Computed values

HSE03 predicts that orthorhombic SrMn2SiGe (#63) (remark: doubtful: it includes the strain energy of another functional's geometry) has a SrMn2Ge2–SrMn2Si2 mixing energy (I4/mmm endmembers as reference) of 0.993 meV atom⁻¹.